DFT results

Cd3CoCr8S16 (space group P6_3mc, #186), transition: Curie by HSE06 fit to orders -> mean-field Curie temperature from HSE06 energy mapping 390 K, paramagnetic Curie temperature θp by energy-mapping analysis with HSE06 85 K, spin-wave bandwidth (HSE06, total-energy mapping) 89 meV, Dsw (HSE06 energy mapping) 153 meV Å²
Y7B (space group Cmcm) by DFT-r2SCAN (remark: the magnetic order is undecided) -> total magnetic moment per atom 0.53 μ_B/atom
ZrNbSi (space group Pnma, #62), (112) slab by DFT-r2SCAN -> specific surface energy 2.30 J/m^2
SmAgUO5 (space group P-1, #2) by DFT-r2SCAN (remark: 4f levels left out) -> calculated bandgap energy 1.48 eV
Sr2MgGe2O7 (space group P-421m) by DFT-r2SCAN -> bulk modulus 84 GPa
Cr4Pd (space group I4/m), (120) surface by r2SCAN+rVV10 -> E_vac − EF 4.04 eV
CoMoN2 (space group P6_3/mmc, #194) by DFT-PBEsol -> density ρ 8.63 g/cm³, E_compound − E_competing phases 68 meV per atom, D(EF) 0.53 per eV per atom
KHf2V3O12 (space group R-3c, #167) by G0W0 with the Bethe-Salpeter equation (from r2SCAN) (remark: estimated for the indirect exciton, with the direct one at 3.85 eV) -> calculated G0W0+BSE optical gap 3.68 eV
tricobalt tetraselenide (space group C2/c, #15), double counting: fixed, bands: r2scan, kelvin: 600 by r2SCAN+DMFT at 600 K with a fixed double counting -> DMFT magnetic-ion character of the band-edge states (lesser of the two edge values, 0 if there is no gap or a broad band defines it) 0.00 %
cobalt monosilicide (space group Pnma, #62) by DFT-r2SCAN -> E_form -0.43 eV atom⁻¹; vs experimental value: CoSi (FeSi type, P213): formation enthalpy -24 kcal/mol
strontium diiodide (space group P-3m1, #164) by r2SCAN+rVV10 -> total magnetic moment per atom 0.00 μ_B/atom
zirconium oxide (space group P4/nmm, #129) by DFT-r2SCAN -> E_form -3.55 eV atom⁻¹; vs experimental value: ZrO2 (monoclinic, P21/c): formation enthalpy -258.5 kcal/mol (298 K)